{"compound": "cubic gallium arsenide", "space_group": "F-43m", "system": "[100] tensile deformation with full transverse and shear relaxation", "method": "r2SCAN", "deformation energy ΔE at 30% strain in tension [meV atom⁻¹]": 499.2, "deformation energy ΔE at 32.5% strain in tension [meV atom⁻¹]": 566.2, "deformation energy ΔE at 35% strain in tension [meV atom⁻¹]": 631.3}